First-principles data

According to hybrid DFT (HSE06), a neutral vacant bismuth site (site 1 of 2) in ordered Cs0.5Rb0.5CaBi (space group P4mm) (24-atom cell, from the pure elements) (remark: doubtful: it includes the strain energy of another functional's geometry) has an energy of formation of 3.65 eV.
According to hybrid DFT (HSE06), AlAg2 (space group Fmmm) has a density of electronic states g(E) within roughly 0.4 eV on either side of the Fermi level of 0.186 states/eV per atom.
At the DFT-LDA level, a 2D form of NbAsSe5 (space group P21/m) (2 layers) shows a theoretical E_gap of 0.00 eV.
According to DFT (r2SCAN), the V3SiC(0 0 1) surface (space group Pnma) (16.7 Å film) has a density of electronic states g(E) within roughly 0.2 eV on either side of the Fermi level of 0.661 states/eV per atom.
At the DFT (PBEsol) level, the GaCuPt4(1 1 0) surface (space group C2/m) (10.8 Å film) shows a density of electronic states g(E) within roughly 0.2 eV on either side of the Fermi level of 0.651 states/eV per atom.
According to PET-MAD-S 1.6 (machine-learned potential), ordered CaGa2Sn0.25Ge0.75 (space group I4/mmm) (remark: doubtful: the cell and its end members may not have kept one structure) has a formation energy referenced to the P4/mmm phases of CaGa2Sn and CaGa2Ge of 0.859 meV per atom.
At the hybrid DFT (HSE06) level, the ordered Hf0.5Zr0.5As0.5P0.5(11-20) surface (space group P-6m2) (5.5 Å film) shows a work function Φ of 3.98 eV.
According to hybrid DFT (HSE06), the (1 1 0) surface of Co2V2O7 (cobalt pyrovanadate) (space group C2/m) (9.8 Å film) has a largest on-site spin moment of 2.718 Bohr magnetons.